Computed values

Calculations on La3OsO8 (P-1) with HSE06 hybrid DFT yield a calculated Eg of 1.4 eV. With r²SCAN+rVV10 shifted to the HSE06 gap, we obtain for Ge2P2S6 (Pc) an absorption threshold for vertical transitions at α = 1 μm⁻¹ of 3.14 eV, a calculated absorption onset relative to the band gap of 0.25 eV, an absorption threshold for vertical transitions at α = 10 μm⁻¹ of 3.38 eV, a direct absorption coefficient at 589 nm of 0.00 per μm and an ideal solar cell efficiency for a 0.5 μm thick absorber with direct absorption only of 3.7 %. Calculations on Ba₄Rh₃NbO₁₂ (R3̄m, #166) with r2SCAN meta-GGA yield an average volume per atom of 14 A^3/atom. Calculations on MnNi₆Pt₅ (Cmmm, #65) with r2SCAN meta-GGA yield an average volume per atom of 13 A^3/atom.